Calculated properties

hydroxyl-covered monoclinic HfO$_{2}$($\bar{1}$11) with OH densities of 2.3 nm⁻² (terminal) and 2.3 nm⁻² (bridging), surface Hf atom (bonded to 6 O, and to O of the adsorbate; 1.7 Å below the adsorbate-free surface's top heavy atom) beside adsorbed atomic O, adsorbed at an areal density of 0.76/nm² by r2SCAN ΔSCF on r2SCAN+rVV10 geometries (remark: its lab check passed, but had no case like this; its calibration, in a metal, may not carry over; less sure for a transition metal in a compound) -> hafnium 4f7/2 ionisation energy referred to the adsorbate-free surface's vacuum level after calibration against a single measured line 21.38 eV